DFT results

| Crystal | Space group | Case | Theory | Remark | Result |
|---|---|---|---|---|---|
| CuAl2 | I4/mcm | Ca on Cu's site | PBEsol on r2SCAN geometries | not checked against measurements | heat of solution of calcium (references: bulk Ca and bulk Cu) 3.08 eV |
| vanadium nitride (VN) | P-6m2 | gold substitutional on nitrogen | r2SCAN | not checked against measurements | dissolution energy of Au with bulk Au and N$_{2}$ as reference states 11.88 eV |
| ZrSi$_{2}$ | Cmcm | $\mathrm{Cu_{Si}}$ center, most stable of the symmetry-inequivalent sites | PBEsol on r2SCAN geometries | not checked against measurements | heat of solution of copper (references: bulk Cu and bulk Si) 0.29 eV |
| Ta$_{2}$AlC | P6$_{3}$/mmc | Cl trapped at a vacancy of Ta, Cl neighbouring 3 Al and 1 Ta, vacancy creation included, Cl from HCl precursor giving off H$_{2}$, Ta removed to its elemental phase | RPBE on rescaled r2SCAN geometries | not checked against measurements | dissolution energy neglecting zero-point vibrations 4.91 eV; ZPE-corrected solution energy (ZPE from r2SCAN) 4.90 eV |
| NbC | Fm$\bar{3}$m | $\mathrm{Ir_{C}}$ center | optB86b-vdW on r2SCAN geometries | not checked against measurements | defect formation energy of dissolved Ir, carbon chemical potential from diamond, Ir from its bulk 4.29 eV |
| TaSi$_{2}$ | P6$_{2}$22 | N trapped at a vacancy of Si, N coordination: 1 Si + 2 Ta, incl. E$_{f}$ of the Si vacancy, μ_N from N$_{2}$(g), μ_Si from elemental Si | r2SCAN+rVV10 on rescaled r2SCAN geometries | not checked against measurements | dissolution energy neglecting zero-point vibrations 2.52 eV; ZPE-corrected solution energy (ZPE from r2SCAN) 2.54 eV |
| GeSe$_{2}$ (amorphous) | - | one H2O molecule, deepest energy well in a single cell, centered 2.52 Å from the closest atom of the undisturbed matrix, with a closest contact of 1.98 Å between O and Ge | rev-vdW-DF2 on r2SCAN+rVV10 geometries | not checked against measurements; a learned potential made the glass; bonds of the glass change | solution energy (relative to the free gas, negative if bound) -0.40 eV |
| W$_{2}$C | P$\bar{3}$1m | $\mathrm{Rh_{W}}$ center, rich limits from the elemental reference phases or the onset of spontaneous vacancy formation, neglecting secondary compound phases | optB86b-vdW on r2SCAN geometries | not checked against measurements | solution energy of Rh under W-rich conditions, relative to bulk Rh 0.66 eV; solution energy of Rh under C-rich conditions, relative to bulk Rh 0.58 eV |
| ScAl | Pm$\bar{3}$m | $\mathrm{Y_{Sc}}$ center, rich limits from the elemental reference phases or the onset of spontaneous vacancy formation, neglecting secondary compound phases | optB86b-vdW on r2SCAN geometries | not checked against measurements | solution energy of Y under Sc-rich conditions, relative to bulk Y 0.22 eV; solution energy of Y under Al-rich conditions, relative to bulk Y -0.73 eV |
| MoSi$_{2}$ | I4/mmm | $\mathrm{Rh_{Mo}}$ center, rich limits from the elemental reference phases or the onset of spontaneous vacancy formation, neglecting secondary compound phases | RPBE on r2SCAN geometries | not checked against measurements; may not be converged with the cell's size | solution energy of Rh under Mo-rich conditions, relative to bulk Rh 1.01 eV; solution energy of Rh under Si-rich conditions, relative to bulk Rh -0.37 eV |
| WSi$_{2}$ | I4/mmm | $\mathrm{Pd_{Si}}$ center | RPBE on r2SCAN geometries | not checked against measurements; may not be converged with the cell's size | heat of solution of palladium (references: bulk Pd and bulk Si) 1.63 eV |
| RuTi | Pm$\bar{3}$m | $\mathrm{O_{i}}$ center, most favorable position, O surrounded by 2 Ru and 4 Ti atoms, supplied by H$_{2}$O decomposition with H$_{2}$ evolution | RPBE on rescaled r2SCAN geometries | not checked against measurements | dissolution energy neglecting zero-point vibrations 1.36 eV; ZPE-corrected solution energy (ZPE from r2SCAN) 1.15 eV |
| RuSi | Pm$\bar{3}$m | $\mathrm{Rh_{Ru}}$ center | r2SCAN | not checked against measurements | heat of solution of rhodium (references: bulk Rh and bulk Ru) 0.30 eV |
| RhAl | Pm$\bar{3}$m | $\mathrm{Ge_{Rh}}$ center | r2SCAN | not checked against measurements | heat of solution of germanium (references: bulk Ge and bulk Rh) 4.04 eV |
| Ni$_{2}$Si | Pnma | $\mathrm{W_{Ni}}$ center, most stable of the symmetry-inequivalent sites | RPBE on r2SCAN geometries | not checked against measurements | heat of solution of tungsten (references: bulk W and bulk Ni) 1.36 eV |
| single interstitial Ni atom in a-Ta$_{2}$O$_{5}$ | - | charge +2, Fermi level at the gap centre, ⟨lowest-energy site⟩ averaged over the simulation cells | r2SCAN | not checked against measurements; a learned potential made the glass | E$_{sol}$ (ref. bulk Ni) -0.64 eV; insertion energy relative to an isolated Ni atom -5.23 eV |
| Mo$_{2}$C | Pbcn | $\mathrm{Fe_{C}}$ center, rich limits from the elemental reference phases or the onset of spontaneous vacancy formation, neglecting secondary compound phases | PBEsol on r2SCAN geometries | not checked against measurements | solution energy of Fe under Mo-rich conditions, relative to bulk Fe 3.40 eV; solution energy of Fe under C-rich conditions, relative to bulk Fe 4.01 eV |
| single interstitial La atom in a-MgSiO$_{3}$ | - | charge +3, Fermi level at the gap centre, ⟨lowest-energy site⟩ averaged over the simulation cells | DD-PBE0 on r2SCAN geometries | not checked against measurements; a learned potential made the glass | insertion energy relative to an isolated La atom -10.09 eV |
| Ru2Al3 | I4/mmm | Ge on Ru's site | RPBE on r2SCAN geometries | not checked against measurements | heat of solution of germanium (references: bulk Ge and bulk Ru) 2.29 eV |
| TiSi$_{2}$ | Cmcm | Cl trapped at a vacancy of Ti, Cl adjacent to 8 Si, relative to the defect-free crystal and gas-phase Cl$_{2}$, pure Ti as reservoir for the removed Ti | r2SCAN+rVV10 on rescaled r2SCAN geometries | not checked against measurements | dissolution energy neglecting zero-point vibrations 5.89 eV; ZPE-corrected solution energy (ZPE from r2SCAN) 5.91 eV |
| V$_{2}$N | P$\bar{3}$1m | $\mathrm{Sn_{V}}$ center | optB86b-vdW on r2SCAN geometries | not checked against measurements | heat of solution of tin (references: bulk Sn and bulk V) 4.34 eV |